Simulation summary

InGaZnO4 (amorphous, low density, 5.53 g/cm³), In atom (bonded to 6 O; 2.53 Å from the defect) at interstitial H (charge -1; as H on metal; nearest metals Ga at 1.6 Å, In at 2.5 Å, In at 2.5 Å, Zn at 2.6 Å and Ga at 2.6 Å)
functional: LAK on r2SCAN geometries
remark: such values missed their lab check, which had only other elements; a learned potential made the glass; usually not the lowest form at this charge
¹¹⁵In NQCC (C_Q): 139 MHz